DFT results

PBE+U predicts that Cs4Rb2Mn2O7 (P21/c) has a largest local spin magnetic moment μ_spin of 3.120 Bohr magnetons.
GGA-PBEsol gives MgNaAs (P4/nmm) (-2.25% (001) biaxial strain) (remark: without LO-TO splitting) an ω_max(Γ) of 319 1/cm.
GGA-PBEsol predicts that Zr2PbBaO6 (I4mm) (+1.6% (001) biaxial strain) has a unit-cell edge length a of 5.976 Å, a c-axis lattice parameter of 8.330 Å, a crystallographic density D_x of 6.954 g/cm^3, a mean nearest-neighbour (NN) spacing of 2.197 Å, a minimum distance from O to its nearest neighbors of 2.015 Å and a distance from oxygen to the furthest atom in its first coordination sphere of 2.150 Å.
PET-OMat-S+D3(BJ) (machine-learned potential) gives In3P2As (P3m1) (+1.5% biaxial strain in the (0001) plane, other dimensions held) a min. optical phonon freq. at Γ (imag. as negative) of 41.71 1/cm.